Simulation summary

| Compound | Method | Mean CLTE (1000 K) [×10⁻⁶ K⁻¹] | Mean CLTE (1300 K) [×10⁻⁶ K⁻¹] |
|---|---|---|---|
| orthorhombic calcium metatantalate | r2SCAN | 9.8 | 9.9 |